DFT results

MgZn2S2Se (P3m1), neutral Mg vacancy, 24-atom cell | PBEsol (remark: doubtful: the moment doesn't fit the electron count, so bands are partly filled on this k-mesh) | net spin moment of the cell 1.239 μB | largest spin moment on one atom 0.155 μB
B3P2Sb (P3m1), V_P^0 (site 1 of 2), 24-atom simulation cell | PBE | net spin moment of the cell 0.998 μB | largest spin moment on one atom 0.314 μB
ordered W0.5Mo0.5Se2 (P-6m2), V_W^0, 24-atom simulation cell | PBE+D3(BJ) (remark: doubtful: the moment doesn't fit the electron count, so bands are partly filled on this k-mesh) | net spin moment of the cell 0.750 μB | largest spin moment on one atom 0.097 μB
ordered PbZr0.5Ti0.5O3 (Pmm2), N_O (next to 2 Zr), 8.33% N doping | r²SCAN | net spin moment of the cell 1 μB | largest spin moment on one atom 0.506 μB
Ge2As2Te5 (P-3m1), V_Te^0 (next to 3 As), 36-atom simulation cell | r²SCAN (remark: doubtful: the moment doesn't fit the electron count, so bands are partly filled on this k-mesh) | net spin moment of the cell 1.558 μB | largest spin moment on one atom 0.194 μB
manganese monotelluride (MnTe) (P-3m1), Cd_Mn, on 1 of 18 sublattice sites | HSE06 | net spin moment of the cell 5 μB | largest spin moment on one atom 4.407 μB
ordered Ga0.5Al0.5BN2 (P3m1), Hg_Ga, on 1 of 4 sublattice sites | LDA (remark: doubtful) | net spin moment of the cell 0.002 μB | largest spin moment on one atom 0.000 μB
sodium tetrafluoroaurate(III) (NaAuF4) (I4/mcm), V_F^0, 24-atom simulation cell | PBE | net spin moment of the cell 1 μB | largest spin moment on one atom 0.514 μB
SrHBr (P4/nmm), Te substituting for Br, 1 in 16 | rVV10 | net spin moment of the cell 0.999 μB | largest spin moment on one atom 0.318 μB
ordered Hf0.25Zr0.5Ti0.25O2 (C222), N_O (next to 1 Hf and 2 Zr), 12.5% N doping | r²SCAN | net spin moment of the cell 0.999 μB
ordered MoSe0.5Te1.5 (P3m1), Bi_Te (site 2 of 3), 16.7% Bi doping | r²SCAN (remark: doubtful) | net spin moment of the cell 0.164 μB | largest spin moment on one atom 0.124 μB
molybdenum(IV) selenide (MoSe2) (P63/mmc), Fe_Mo, (0001)-oriented, in-plane biaxial strain of -3%, 1 of 8 sites doped | vdW-DF-C09 (remark: doubtful) | net spin moment of the cell 2 μB
cadmium metastannate (CdSnO3) (C2/m), N_O (next to 3 Cd and 1 Sn), 16.7% N doping | PBEsol | net spin moment of the cell 1 μB
Mn3NiF8 (P2/m), V_F^0 (site 3 of 4), 24-atom simulation cell | PBEsol | net spin moment of the cell 7 μB | largest spin moment on one atom 4.409 μB
BiSbTe2 (P3m1), Te_Bi^0 (site 1 of 3), 36-atom simulation cell | PBE+D3(BJ) (remark: doubtful) | net spin moment of the cell 0.194 μB | largest spin moment on one atom 0.023 μB
NiCu2 (Fm-3m), Al_Ni, on 1 of 8 sublattice sites | PBEsol | net spin moment of the cell 0.947 μB | largest spin moment on one atom 0.094 μB
zirconium oxide (ZrO2) (Pnma), N_O (3-fold site), 12.5% N doping | PBE | net spin moment of the cell 1 μB | largest spin moment on one atom 0.661 μB
GaAl3As2SbP (Pm), neutral As interstitial, 32-atom cell | PBE0 (remark: doubtful) | net spin moment of the cell 0.000 μB | largest spin moment on one atom 0.000 μB
NaSnN (P63mc), In_Sn, on 1 of 8 sublattice sites | PBEsol | net spin moment of the cell 0.999 μB | largest spin moment on one atom 0.171 μB
normal spinel Mg2TiO4 (Fd-3m), Cl substituting for O, 12.5% Cl | PBE | net spin moment of the cell 1 μB | largest spin moment on one atom 0.396 μB
ordered Mg0.5Zn0.5O (Pmmm), Au_Mg (site 1 of 2), on 1 of 12 sublattice sites | revPBE | net spin moment of the cell 1 μB | largest spin moment on one atom 0.449 μB
KAuS (Cmcm), P_S, on 1 of 8 sublattice sites | r²SCAN | net spin moment of the cell 1 μB | largest spin moment on one atom 0.297 μB
GeSi2 (P3m1), As_Si (next to 4 Si), on 1 of 16 sublattice sites | LDA (remark: doubtful: the moment doesn't fit the electron count, so bands are partly filled on this k-mesh) | net spin moment of the cell 0.526 μB | largest spin moment on one atom 0.024 μB
ordered Sc0.5Al0.5N (R3m), V_Al^0, 28-atom simulation cell | r²SCAN | net spin moment of the cell 3 μB | largest spin moment on one atom 0.546 μB
yttrium monoaluminate (YAlO3) (R32), Ge_Al, on 1 of 8 sublattice sites | PBEsol | net spin moment of the cell 1 μB | largest spin moment on one atom 0.185 μB
calcium difluoride (CaF2) (Fm-3m), V_F^0, 24-atom simulation cell | WC (remark: doubtful) | net spin moment of the cell 0.000 μB | largest spin moment on one atom 0.000 μB
WSeS (C2/m), Sb substituting for Se (site 1 of 2), 1 in 8 | r²SCAN+D3(BJ) (remark: doubtful: the moment doesn't fit the electron count, so bands are partly filled on this k-mesh) | net spin moment of the cell 0.864 μB | largest spin moment on one atom 0.103 μB
zinc-blende GaN (F-43m), neutral Ga vacancy, 32-atom cell | PBEsol | net spin moment of the cell 3 μB | largest spin moment on one atom 0.449 μB
Ge7Si3 (Cm), neutral Ge vacancy (site 1 of 7), 30-atom cell | PBEsol | net spin moment of the cell 0.099 μB | largest spin moment on one atom 0.011 μB
Ge2SiN4 (I-42d), B_Si, on 1 of 4 sublattice sites | revPBE | net spin moment of the cell 1 μB | largest spin moment on one atom 0.047 μB
AgCuIn2Te4 (I-4), Ge_In (site 1 of 2), on 1 of 8 sublattice sites | HSE06 (remark: doubtful) | net spin moment of the cell 1 μB
Hf2TiVO8 (P2/m), v_O^0 (next to 1 Hf and 2 V), 24-atom simulation cell | PBE | net spin moment of the cell 4 μB | largest spin moment on one atom 1.219 μB